## CaAuInGa in Cmc2_1
DFT-r2SCAN results
states at the Fermi level per eV per atom of its element (Ca 3d): 0.27
states at the Fermi level per eV per atom of its element (Au 5d): 0.057
states at the Fermi level per eV per atom of its element (In 5s): 0.042
states at the Fermi level per eV per atom of its element (In 5p): 0.28
states at the Fermi level per eV per atom of its element (Ga 4s): 0.048
states at the Fermi level per eV per atom of its element (Ga 4p): 0.26

## Hf3Ti4Sn2 in C2/m
DFT-r2SCAN results
states at Fermi level with spin-orbit coupling: 0.60 per eV per atom